We ran r2SCAN+rVV10 on Rb<sub>2</sub>Pd<sub>3</sub>Se<sub>4</sub> [Fddd] and found that its conduction-band effective mass is 0.90 mₑ.